DFT results

We ran BKS (force field) on fluorite-type silica (at a pressure of 8 GPa) and found that its enthalpy relative to the Pa-3 structure is 374.8 meV/atom.